Calculations on C5H6N2O4 (P-1) (+2% biaxial strain in the (010) plane) with HSE06+D3 yield a calculated E_gap of 4.96 eV.